Simulation summary

Si-terminated bare CoSi2(111) surface (outermost trilayer Si-Co-Si), surface Co atom (bonded to 6 Si, and to S of the adsorbate; level with the adsorbate-free surface's top heavy atom) beside reacted SF6 (split into F3S (on Co) and 3 × F (on Si)), coverage 0.91 per nm² | r2SCAN+rVV10 (remark: other products may be lower) | length of the shortest cobalt–silicon bond 2.34 Å | maximum Co–Si bond length 2.42 Å | bond length between surface Co and adsorbate S 1.91 Å